| formula | system | theory | remark | calculated band gap change of the undoped host at the same hole concentration in a jellium background [eV] | m*_opt (undoped host + jellium, same hole concentration) [m0] | unscreened plasmon energy of the undoped host at matched hole density in a homogeneous neutralizing background [eV] |
|---|---|---|---|---|---|---|
| Si3Ge (space group P-4m2) in which B replaces 0.694% of the Si atoms (2.5×10²⁰ cm⁻³) | ordered alloy, periodic array of neutral dopants, site beside 4 Si, at the undoped r2SCAN lattice, site symmetry -42m, no spin-orbit coupling | LAK on r2SCAN geometries | the same calculation in HSE06 missed its lab check; another form is close in energy, and other methods may prefer it | 0.005 | 0.331 | 1.02 |